Simulation summary

GaAl7N8 in Cm, no. 8, bismuth replacing gallium, chemically ordered alloy | HSE06 (remark: spin-orbit coupling matters here, and is left out; a charge may not be stable; the host's gap may be too narrow) | transition level above valence band (0/-1): 4.74 eV | transition level below conduction band (0/-1): 0.49 eV | transition level above valence band (-1/-2): 4.94 eV | transition level below conduction band (-1/-2): 0.29 eV
BN in F-43m, interstitial Li | HSE06 + a hydrogenic model with r2SCAN's band mass (remark: a lower state may be missing; the host's gap may be too narrow; this method missed its lab check) | transition level above valence band (+1/0): 5.68 eV | transition level below conduction band (+1/0): 0.11 eV
ZnO (zinc oxide), aluminum–vacancy complex (Al(Zn)–Va(Zn)), most favourable atomic arrangement for each defect charge | HSEsol (remark: not checked against measurements) | transition level above valence band (0/-1): 0.72 eV | pressure coefficient of the transition level's height above the valence band (0/-1): -9 meV/GPa | pressure coefficient of the transition level's depth below the conduction band (0/-1): 24 meV/GPa
an adatom of Bi on free-standing monolayer 1T-ZrS2 | HSE06 (remark: such values missed their lab check) | transition level above valence band (+2/+1): 1.04 eV | transition level below conduction band (+2/+1): 1.01 eV | transition level relative to the vacuum level (+2/+1): -6.06 eV | transition level above valence band (+1/0): 1.56 eV | transition level below conduction band (+1/0): 0.50 eV | transition level relative to the vacuum level (+1/0): -5.55 eV